First-principles data

With RPBE, we obtain for W6 cluster on Cu(100) (lowest total energy among the structures sampled, no cluster-surface reaction) (remark: the same calculation in r2SCAN+rVV10 missed its lab check; rests on an intact structure that is metastable against reacting with the surface) an energy gain per atom on clustering of isolated adatoms (positive if clustering is favorable) of 2.53 eV, a single-atom removal energy, referenced to an isolated adatom on the surface of 2.80 eV, an energy per metal atom referenced to the bulk phase of the metal of 2.15 eV, an Eb = (E_slab + n E_atom − E_cluster/slab)/n of 5.51 eV, a fragmentation energy, N → 4 + 2 atoms, both fragments adsorbed of 2.46 eV and a fragmentation energy, N → 3 + 3 atoms, both fragments adsorbed of 2.86 eV.
Calculations on tetragonal Pt2CuIn (P4/mmm) (r2SCAN-optimized geometry) with LAK + Boltzmann transport with a constant mean free path (remark: the same calculation in r2SCAN missed its lab check) yield an initial slope dρ_H/dB of the ordinary Hall resistivity for B ∥ a at 295 K (negative if electron-like) of 1.47 ×10⁻¹⁰ m³/C, an ordinary weak-field Hall coefficient at 295 K with the field along the c axis (negative for electron-like carriers) of 7.69 ×10⁻¹⁰ m³/C and an orientationally averaged weak-field ordinary Hall coefficient at 295 K of 3.54 ×10⁻¹⁰ m³/C.
Calculations on non-resonant production of the Pt⁺/O⁻ ion pair by electron impact on gaseous PtO with B2GP-PLYP-D3(BJ)//ωB97X-D3(BJ) (remark: not checked against measurements; includes a large, rough spin-orbit shift) yield a 0 K thermochemical threshold energy of 11.62 eV.
Calculations on an In atom (bonded to 6 O; to 5 O without the defect; 3.48 Å from the defect) at an O vacancy (charge +2; the missing O was bonded to 1 In and 2 Ga; nearest metals Ga at 2.3 Å, Ga at 2.4 Å, In at 2.4 Å, Ga at 3.1 Å and Ga at 3.1 Å) in a-In-Ga-O (cation ratio In:Ga = 2:1) with LAK on r2SCAN geometries (remark: such values missed their lab check, which had only other elements; a learned potential made the glass; the structure isn't a minimum in HSE06; includes a lasting rearrangement of the glass) yield a C_Q(¹¹⁵In) of -194 MHz.
Calculations on an interstitial Fe atom in β-Si3N4 (charge 0, spin 1, about S6 symmetry, nucleus: Si with 4 N at 1.73 to 1.74 Å, 3.46 Å from the atom with the most spin, mean of 6 alike) with PBEsol on HSE06 geometries yield a Voronoi atomic spin population ρ of -0.003 electrons.
Calculations on InGaZnO4 (R3m) doped with tin to 7.7×10²⁰ atoms/cm³ (6.25% of the gallium sites) (layered Ga/Zn ordering, periodically repeated neutral impurities, r2SCAN lattice of the pure host crystal, spin-orbit coupling not included) with LAK on r2SCAN geometries (remark: not checked against measurements) yield a folding-corrected band slope dE/dk at the Fermi surface relative to the undoped band's of 1, a spectral weight of the unfolded band at the Fermi surface of 93 %, a Sn character of the band at the Fermi surface of 4.9 % and a replaced-atom character of the undoped band at the Fermi surface of 1.0 %.
With r2SCAN, we obtain for an unsupported Ø 0.47 nm nanowire with [110] axial orientation, made of cubic NiAl (Pm-3m) (Al3Ni3 per period, 6 atoms in total) (remark: this method missed its lab check on elements' work functions; magnetic here, unlike the bulk, perhaps spuriously) a work function of 4.12 eV.
Calculations on thermal atomic layer deposition of RuSi from sequential pulses of RuF5 and then Si3H8 on the Ru/Si-terminated (110) surface of CsCl-type RuSi (doses: 10 Pa for 2 s then 100 Pa for 10 s, with 5 s purges) with a mean-field microkinetic model on r2SCAN+rVV10//rev-vdW-DF2 (worse than guessing on published processes) (remark: this model missed its lab check; saturation is unsure, as dense layers rebuild the surface; self-limited growth, off the film's composition) yield a net Ru atom uptake per ALD cycle at 100 °C of 6.4 atoms/nm² and a net Si atom uptake per ALD cycle at 100 °C of 0.031 atoms/nm².
Calculations on the reaction Ge2H6(g) → GeH3* + GeH3* (dissociative adsorption; GeH3 goes to the Ge atom and GeH3 to the Si atom) at two neighbouring rebonded atoms at a step's foot (bare Si and bare Ge) on 2×1-reconstructed Si(001) with rebonded SB steps, otherwise H-terminated (4.73 nm² surface cell) with r2SCAN+rVV10 (remark: other bonds change too; the product isn't quite the equation's) yield a ΔE_ZPE of the product state, referenced to the separated reactants of -0.02 eV.
Calculations on V_Al-mediated Mo_Al diffusion in cubic Al (Fm-3m) (path: the lowest for long-range travel) with RPBE yield a migration barrier of 2.24 eV.
With harmonic transition-state theory on r2SCAN+rVV10//rev-vdW-DF2, we obtain for the fragmentation of adsorbed SiH3CH3 into CH3 and SiH3 adspecies on Si-terminated CoSi2(111) (remark: the same calculation in rev-vdW-DF2 missed its lab check on barriers) a log10 kf(200 °C) in s⁻¹ of -5.6, a log10 kf(300 °C) in s⁻¹ of -2.6, a log10 kf(400 °C) in s⁻¹ of -0.5, a log10 of the reverse rate constant in s⁻¹ at 300 °C, per site at unit coverages of -9.9 and a log10 of the probability of reaction per surface impingement from the gas at 300 °C of -15.2.
Calculations on the gas-phase reaction Ta(OMe)5 + H2 → TaH(OMe)4 + MeOH with transition-state theory on CCSD(T)//PBE0-D3(BJ) (remark: not checked against measurements; the saddle lies below the separated products) yield a log10 of the reaction frequency per molecule (s⁻¹) in 100 Pa of co-reactant at 200 °C of -9.1, a log10 of the reaction frequency per molecule (s⁻¹) in 100 Pa of co-reactant at 300 °C of -6.9 and a log10 of the reaction frequency per molecule (s⁻¹) in 100 Pa of co-reactant at 400 °C of -5.4.
Calculations on the reaction Hf(NMe2)4 → Hf(NMe2)3* + NMe2* (Hf(NMe2)4 = tetrakis(dimethylamido)hafnium) at a full inhibitor layer of (dimethylamino)trimethylsilane (bound by SiMe3(NMe2) → SiC5H14N* + ½ H2; 2.0 per nm²) on clean W(110) surface (lateral cell area 1.48 nm², under 10 Pa of gas) with transition-state theory on r2SCAN+rVV10 (remark: not checked against measurements; an unconfirmed saddle; other bonds change too; the inhibitors move aside, over an unknown barrier; with estimated vibrations) yield a log₁₀ of the Arrhenius prefactor for the surface reaction starting from the adsorbed state, in s⁻¹, at 250 °C of 8.2 and a log10[k(250 °C)/s⁻¹] for the adsorbed precursor state reacting of -6.2.
With HSE06, we obtain for Mn on Hf's site in HfSiO4 (I41/amd) (in its lowest form at each charge) (remark: the supercell may bias an open shell's anisotropy; not checked against measurements) a formation energy relative to the unstrained crystal at -1.5% hydrostatic volume strain, defect charge 0 of -143 meV, a formation energy relative to the unstrained crystal at +1.5% hydrostatic volume strain, defect charge 0 of 120 meV, a formation enthalpy change of the defect in charge state 0 with -2% equibiaxial strain in the (001) plane of -546 meV, a formation enthalpy change of the defect in charge state 0 with +2% equibiaxial strain in the (001) plane of 381 meV, a strain-induced shift in formation energy for the lowest-energy defect orientation, uniaxial stress along [100], -1% strain, q = 0 of -126 meV and a strain-induced shift in formation energy for the lowest-energy defect orientation, uniaxial stress along [100], +1% strain, q = 0 of 105 meV.
With B2GP-PLYP-D3(BJ)//ωB97X-D3(BJ), we obtain for the gas-phase ion-pair formation e⁻ + InCl3(PMe3) → InCl3⁻ + PMe3⁺ + e⁻ (remark: not checked against measurements) a 0 K thermochemical threshold energy of 6.88 eV.
Calculations on the etch step (*Si)2(*SiH)Si(OH) + H2O(g) + H2O(g) → (*Si)2Si(OH)2 + *SiH2 + H2O(g) (H2O breaking the Si-Si dimer bond, with a second H2O as the proton's relay) on Si(100)-(2×1), with one OH and one H on each dimer, and every OH on the same side of the row (1.18 nm² cell) with ωB97M-V//r2SCAN+rVV10 (remark: not checked against measurements) yield a ΔEco-ads of the two molecules prior to reaction (negative means binding) of -1.25 eV, a ΔEr from isolated reactants to desorbed products of -1.16 eV, a final-state energy before desorption, relative to the separated reactants of -1.48 eV and a desorption energy of the volatile product of 0.32 eV.
With r2SCAN, we obtain for an O atom (bonded to 3 In and 1 Zn; 2.98 Å from the defect) at an O vacancy holding one H (charge +1; as H on metal; the missing O was bonded to 4 Zn; nearest metals Zn at 2.0 Å, Zn at 2.0 Å, Zn at 2.0 Å, Zn at 3.0 Å and Zn at 3.4 Å) in amorphous phase of In-Ga-Zn-O with 1:1:4 cation stoichiometry (remark: not checked against measurements; a learned potential made the glass; without the cell's charged background, about 0.2 eV higher per unit of positive charge; with the core hole its sign may differ) an O 1s binding energy shift in the initial-state approximation, relative to the O mean in the pristine film of 0.27 eV and an initial-state ΔBE(O 1s) vs. the same atom without the defect of 0.21 eV.
Calculations on an F atom (bonded to Si of the surface) of reacted SiF4 (split into F3Si (on O) and F (on Si)) on surface of dried amorphous SiO2, with exposed Si atoms under strain and 1.4 free OH per square nanometre (surface concentration Γ = 0.69 nm⁻²) with HSE06 ΔSCF on r2SCAN+rVV10 geometries (remark: its lab check passed, but had no case like this; one small patch, and a learned potential made the glass; the surface is metastable, as it has a lower form; other products may be lower) yield a F 1s BE (vs. E_vac of the adsorbate-free surface, one-point calibration to experiment) of 692.73 eV.
With r2SCAN+rVV10//rev-vdW-DF2, we obtain for a homoepitaxial Ru adatom layer on Ru(10-11) (surface cell area 0.93 nm²) (remark: not checked against measurements; lies above a mixture of thinner and denser layers in rev-vdW-DF2) an integral formation energy per adsorbate at 4.3 nm⁻², Ru(s) reference of 0.63 eV, an integral formation energy per adsorbate at 7.6 nm⁻², Ru(s) reference of 0.52 eV, an integral formation energy per adsorbate at 9.7 nm⁻², Ru(s) reference of 0.32 eV and an integral formation energy per adsorbate at 11.9 nm⁻², Ru(s) reference of 0.20 eV.
With rev-vdW-DF2, we obtain for the band of the symmetric Zn-F stretch of F bonded to two Zn (mixed with the skeletal bend at Zn bonded to two F and two O; 4 modes per cell) on fluorinated wurtzite ZnO(10-10), with 11.9 F per nm² (cell area 1.3 nm²) a mean length of the bonds involved in the stretch of 1.955 angstrom.
With r2SCAN, we obtain for SiGe (F-43m) with P on 1.56% of the Ge sites (3.7×10²⁰ cm⁻³) (ordered alloy, periodic array of neutral dopants, at the undoped r2SCAN lattice, no spin-orbit coupling) (remark: not checked against measurements) a Fermi level relative to the conduction band minimum of the undoped host at the same electron concentration with a jellium background of 0.150 eV.
Calculations on interstitial O at the coincidence interface of Al-terminated θ-CuAl2(001) with TiN(001) (one solute atom per 0.72 nm², matched at 1:4 surface cells, rotated by 0°, TiN strained by 0.3% and 0.3%) with r2SCAN (remark: not checked against measurements; an idealized interface, with no sites tried inside the TiN) yield a fracture-surface segregation energy of an interstitial solute relative to bulk CuAl2, solute on the CuAl2 side (negative if bound) of -0.59 eV.
Calculations on AlN (wurtzite), Sc content 25% of cation sites ((0001) film, equibiaxial strain 0%, one SQS realization (Al36Sc12N48), single polarization domain) with LDA (remark: not checked against measurements) yield a clamped-film piezoelectric coefficient d33,f along the film normal of 10.86 pm/V.
Calculations on Gd-Nb co-doped m-HfO2 (P21/c), 6.25 cat% Gd and 6.25 cat% Nb (zero stress, one Hf28Gd2Nb2O64 special quasirandom structure (SQS)) with HSE06 (remark: not checked against measurements) yield a minimum pseudocubic lattice parameter of 5.141 angstrom, a middle pseudocubic lattice parameter of 5.188 angstrom and a pseudocubic long-axis length of 5.320 angstrom.